When an O atom (neighbours Ga at 1.89 Å (which has 3 O), Zn at 2.03 Å (4 O), Ga at 2.10 Å (5 O), In at 2.28 Å (6 O); 2.68 Å from the defect) at an O vacancy (charge +1; the missing O was bonded to 1 In, 1 Ga and 2 Zn; nearest metals Ga at 1.7 Å, In at 2.4 Å, Zn at 2.4 Å, Zn at 2.9 Å and Zn at 3.4 Å) in melt-quenched amorphous InGaZnO4 (quench rate 270 K/ps) is calculated with HSE06 on r2SCAN geometries (remark: not checked against measurements; a learned potential made the glass; the structure isn't a minimum in HSE06; this form is never the stable one in HSE06), the isotropic ¹⁷O hyperfine coupling is -44.5 MHz, the principal ¹⁷O hyperfine value (smallest in size) is -34.9 MHz, the principal ¹⁷O hyperfine value (middle in size) is -35.3 MHz and the principal ¹⁷O hyperfine value (largest in size) is -63.4 MHz.

When an O atom (neighbours Zn at 1.97 Å (which has 4 O), In at 2.13 Å (5 O), In at 2.20 Å (4 O), In at 2.25 Å (6 O); 3.09 Å from the defect) at an O vacancy holding one H (charge 0; as H on metal; the missing O was bonded to 2 In and 1 Zn; nearest metals Zn at 1.8 Å, In at 2.1 Å, In at 2.4 Å, Zn at 2.9 Å and Ga at 3.6 Å) in amorphous In-Ga-Zn oxide (In:Ga:Zn = 2:1:2) is calculated with LAK on r2SCAN geometries (remark: not checked against measurements; a learned potential made the glass; this form is never the stable one in HSE06), the isotropic ¹⁷O hyperfine coupling is -82.0 MHz, the principal ¹⁷O hyperfine value (smallest in size) is -62.0 MHz, the principal ¹⁷O hyperfine value (middle in size) is -63.0 MHz and the principal ¹⁷O hyperfine value (largest in size) is -120 MHz.

We ran DFT (r2SCAN) on an O atom (neighbours Zn at 1.92 Å (which has 4 O), In at 2.05 Å (5 O), In at 2.09 Å (5 O); 3.07 Å from the defect) at an O vacancy (charge +1; the missing O was bonded to 2 In, 1 Ga and 1 Zn; nearest metals Zn at 2.1 Å, In at 2.2 Å, In at 2.3 Å, Ga at 2.5 Å and In at 3.3 Å) in amorphous indium gallium zinc oxide with an atomic ratio of In:Ga:Zn = 1:2:1 (remark: not checked against measurements; a learned potential made the glass; this form is never the stable one in HSE06) and found that its isotropic ¹⁷O hyperfine coupling is -39.0 MHz, its principal ¹⁷O hyperfine value (smallest in size) is -31.5 MHz, its principal ¹⁷O hyperfine value (middle in size) is -31.9 MHz and its principal ¹⁷O hyperfine value (largest in size) is -53.6 MHz.

We ran LAK on r2SCAN geometries on an O atom (neighbours Ga at 1.85 Å (which has 4 O), Ga at 1.86 Å (5 O), Zn at 2.05 Å (4 O); H at 2.14 Å; 2.14 Å from the defect) at interstitial H (charge 0; as H on metal; nearest metals Zn at 1.8 Å, Ga at 2.7 Å, Zn at 2.9 Å, In at 2.9 Å and In at 3.2 Å) in amorphous indium gallium zinc oxide with an atomic ratio of In:Ga:Zn = 1:1:2 (remark: a learned potential made the glass; the structure isn't a minimum in HSE06; this form is never the stable one in HSE06) and found that its isotropic ¹⁷O hyperfine coupling is -53.8 MHz, its principal ¹⁷O hyperfine value (smallest in size) is -39.2 MHz, its principal ¹⁷O hyperfine value (middle in size) is -39.2 MHz and its principal ¹⁷O hyperfine value (largest in size) is -82.9 MHz.

We ran DFT (r2SCAN) on an O atom (neighbours Ga at 1.83 Å (which has 3 O), Ga at 1.87 Å (4 O), Zn at 1.89 Å (4 O); 3.31 Å from the defect) at an O vacancy (charge +1; the missing O was bonded to 3 Ga and 1 Zn; nearest metals Ga at 1.6 Å, Zn at 2.2 Å, Ga at 2.5 Å, Ga at 2.5 Å and Ga at 3.2 Å) in amorphous Ga-Zn mixed oxide with a molar Ga-to-Zn ratio of 5:1 (remark: not checked against measurements; a learned potential made the glass; this form is never the stable one in HSE06) and found that its isotropic ¹⁷O hyperfine coupling is -50.2 MHz, its principal ¹⁷O hyperfine value (smallest in size) is -38.8 MHz, its principal ¹⁷O hyperfine value (middle in size) is -38.9 MHz and its principal ¹⁷O hyperfine value (largest in size) is -72.7 MHz.

When an O atom (neighbours Zn at 1.92 Å (which has 4 O), Zn at 1.96 Å (5 O), Zn at 1.97 Å (4 O), Ga at 2.21 Å (4 O); 2.95 Å from the defect) at an O vacancy (charge +1; the missing O was bonded to 1 Ga and 2 Zn; nearest metals Ga at 1.7 Å, Zn at 1.9 Å, Zn at 2.3 Å, Ga at 3.0 Å and Ga at 3.5 Å) in amorphous Ga-Zn mixed oxide with a molar Ga-to-Zn ratio of 1:2 is calculated with LAK on r2SCAN geometries (remark: not checked against measurements; a learned potential made the glass; this form is never the stable one in HSE06), the isotropic ¹⁷O hyperfine coupling is -56.5 MHz, the principal ¹⁷O hyperfine value (smallest in size) is -45.8 MHz, the principal ¹⁷O hyperfine value (middle in size) is -45.9 MHz and the principal ¹⁷O hyperfine value (largest in size) is -77.8 MHz.